At the r2SCAN+D4 level, Ge2Te3 (C2, monoclinic) (temperature: 300) shows a lattice thermal conductivity κL in the c direction at 300 K from the phonon BTE with the r2SCAN functional of 0.35 W/m-K.

According to r2SCAN, CdGa4As4Se (R3m) (temperature: 300) has a lattice thermal conductivity κL in the c direction at 300 K from the phonon BTE with the r2SCAN functional of 6.04 W/m-K.

At the r2SCAN+rVV10 level, ZnBe3Te4 (I-42m) (temperature: 300) shows a lattice thermal conductivity κL in the c direction at 300 K from the phonon BTE with the r2SCAN functional of 21.30 W/m-K.

At the r2SCAN level, MgCd2O3 (P-3m1, trigonal) (temperature: 300) shows a lattice thermal conductivity κL in the c direction at 300 K from the phonon BTE with the r2SCAN functional of 5.97 W/m-K.

At the r2SCAN+rVV10 level, Zn3BeTe4 (I-42m, tetragonal) (temperature: 300) shows a lattice thermal conductivity κL in the c direction at 300 K from the phonon BTE with the r2SCAN functional of 15.20 W/m-K.

According to r2SCAN, CdAlSbTe (Pmn21) (temperature: 300) has a lattice thermal conductivity κL in the c direction at 300 K from the phonon BTE with the r2SCAN functional of 5.15 W/m-K.

According to r2SCAN, Y2ScN3 (C2/m, monoclinic) (temperature: 300) has a lattice thermal conductivity κL in the c direction at 300 K from the phonon BTE with the r2SCAN functional of 9.14 W/m-K.

At the r2SCAN level, pseudobrookite Sc2TiO5 (temperature: 300, grain: 20) shows a lattice thermal conductivity κL in the c direction at 300 K from the phonon BTE with the r2SCAN functional of 9.85 W/m-K.

Experiment gives CdSnP2 (I-42d) a thermal conductivity of 14 W/(m K) (chalcopyrite, 300 K). According to r2SCAN+rVV10, chalcopyrite CdSnP2 (I-42d) (temperature: 300) has a lattice thermal conductivity κL in the c direction at 300 K from the phonon BTE with the r2SCAN functional of 16.89 W/m-K.

At the r2SCAN level, Mg4TiN4 (Cmcm) (temperature: 300) shows a lattice thermal conductivity κL in the c direction at 300 K from the phonon BTE with the r2SCAN functional of 15.45 W/m-K.

According to r2SCAN, BaZnOTe (P3m1, trigonal) (temperature: 300) has a lattice thermal conductivity κL in the c direction at 300 K from the phonon BTE with the r2SCAN functional of 2.42 W/m-K.

At the r2SCAN level, CdBeTe2 (I-42d) (temperature: 300) shows a lattice thermal conductivity κL in the c direction at 300 K from the phonon BTE with the r2SCAN functional of 5.86 W/m-K and a lattice thermal conductivity enhancement on isotopic purification at 300 K (r2SCAN) of 2.69 %.

At the r2SCAN level, GaAl2N3 (Cmc21, orthorhombic) (temperature: 300) shows a lattice thermal conductivity κL in the c direction at 300 K from the phonon BTE with the r2SCAN functional of 118.82 W/m-K.

According to r2SCAN, Mg2HgTe3 (Imm2, orthorhombic) (temperature: 300) has a lattice thermal conductivity κL in the c direction at 300 K from the phonon BTE with the r2SCAN functional of 1.79 W/m-K.

According to r2SCAN+rVV10, GeSeS (I212121, orthorhombic) (temperature: 300) has a lattice thermal conductivity κL in the c direction at 300 K from the phonon BTE with the r2SCAN functional of 5.54 W/m-K.

According to r2SCAN, Cd4ZnS5 (I-4) (temperature: 300) has a lattice thermal conductivity κL in the c direction at 300 K from the phonon BTE with the r2SCAN functional of 7.70 W/m-K.

At the r2SCAN+rVV10 level, BaZnCl4 (I41/a, tetragonal) (temperature: 300) shows a lattice thermal conductivity κL in the c direction at 300 K from the phonon BTE with the r2SCAN functional of 0.84 W/m-K.

According to r2SCAN, spinel ZnIn2S4 (temperature: 300) has a lattice thermal conductivity κL in the c direction at 300 K from the phonon BTE with the r2SCAN functional of 6.42 W/m-K.

Experiment gives Al0.5Ga0.5As (alloy, F-43m) a thermal conductivity of 11 W/(m K) (alloy). According to r2SCAN, CuAu-ordered GaAlAs2 (temperature: 300, grain: 20) has a lattice thermal conductivity κL in the c direction at 300 K from the phonon BTE with the r2SCAN functional of 38.72 W/m-K.

At the r2SCAN level, AgMg2InS4 (Pmn21, orthorhombic) (temperature: 300) shows a lattice thermal conductivity κL in the c direction at 300 K from the phonon BTE with the r2SCAN functional of 2.47 W/m-K.

At the r2SCAN level, BaCa2O3 (P-3m1, trigonal) (temperature: 300, grain: 1) shows a lattice thermal conductivity κL in the c direction at 300 K from the phonon BTE with the r2SCAN functional of 3.24 W/m-K.

At the r2SCAN+rVV10 level, Mg4CdSe5 (I-4) (temperature: 300) shows a lattice thermal conductivity κL in the c direction at 300 K from the phonon BTE with the r2SCAN functional of 6.47 W/m-K.

According to r2SCAN+rVV10, ZnBe2Te3 (Imm2, orthorhombic) (temperature: 300) has a lattice thermal conductivity κL in the c direction at 300 K from the phonon BTE with the r2SCAN functional of 19.99 W/m-K.

According to r2SCAN, PbAu3O6 (R-3, rhombohedral) (temperature: 300) has a lattice thermal conductivity κL in the c direction at 300 K from the phonon BTE with the r2SCAN functional of 3.07 W/m-K.

According to r2SCAN, Cu2ZnSiSe2S2 (P1, triclinic) (temperature: 300) has a lattice thermal conductivity κL in the c direction at 300 K from the phonon BTE with the r2SCAN functional of 4.96 W/m-K.

According to r2SCAN, Y2O2Te (C2/c, monoclinic) (temperature: 300) has a lattice thermal conductivity κL in the c direction at 300 K from the phonon BTE with the r2SCAN functional of 6.17 W/m-K.

According to r2SCAN, SrCuScTe3 (Pnma, orthorhombic) (temperature: 300) has a lattice thermal conductivity κL in the c direction at 300 K from the phonon BTE with the r2SCAN functional of 0.85 W/m-K.

At the r2SCAN level, InGa2AlO6 (P-1, triclinic) (temperature: 300) shows a lattice thermal conductivity κL in the c direction at 300 K from the phonon BTE with the r2SCAN functional of 12.58 W/m-K.

According to r2SCAN+rVV10, LaInS3 (Pnma, orthorhombic) (temperature: 300) has a lattice thermal conductivity κL in the c direction at 300 K from the phonon BTE with the r2SCAN functional of 2.00 W/m-K.

At the r2SCAN+rVV10 level, Ga2Te2Se (Cc, monoclinic) (temperature: 300) shows a lattice thermal conductivity κL in the c direction at 300 K from the phonon BTE with the r2SCAN functional of 3.84 W/m-K.

At the r2SCAN level, wurtzite MgSe (P63mc) (temperature: 300, grain: 1) shows a lattice thermal conductivity κL in the c direction at 300 K from the phonon BTE with the r2SCAN functional of 27.44 W/m-K.

According to r2SCAN+rVV10, AgZnGaTe3 (C2221, orthorhombic) (temperature: 300, grain: 20) has a lattice thermal conductivity κL in the c direction at 300 K from the phonon BTE with the r2SCAN functional of 2.84 W/m-K.